We ran r2SCAN+U on BaCoOsO6 [P312] (at 300 K) and found that its lattice thermal conductivity within one 100 nm grain (a) is 5.0 W/(m K), its lattice thermal conductivity within one 100 nm grain (b) is 5.0 W/(m K) and its lattice thermal conductivity within one 100 nm grain (c) is 2.3 W/(m K).
We ran r2SCAN meta-GGA on pseudo-hollandite TlCr₅S₈ and found that its energy above hull is 0.0 meV/atom, its cohesive energy is 4.10 eV/atom, its density is 4.61 g/cm³ and its formation energy with spin-orbit coupling is -1.003 eV/atom.
We ran r2SCAN with spin–orbit coupling on conduction-band electrons in stannite-type copper zinc silicon selenide (remark: The undoped crystal's own electrons and holes change the coefficient by 10 μV/K or more up to 10¹⁸ per cm³ at 900 K, and the second set's often at heavier doping and lower temperature too. Those values hang on the gap, and on giving electrons and holes the same relaxation time. r2SCAN usually makes a gap too narrow. HSE06 gives these bands a gap of 1.50 eV) and found that its Seebeck coefficient at 600 K (doping 1e+18 per cm³) is -332 μV/K, its Seebeck coefficient at 600 K (doping 1e+19 per cm³) is -158 μV/K and its Seebeck coefficient at 600 K (doping 1e+20 per cm³) is -90 μV/K.
We ran r2SCAN meta-GGA on Ca3N2 [Ia-3] and found that its mean on site force constant (Ca) is 125 N/m and its mean on site force constant (N) is 112 N/m.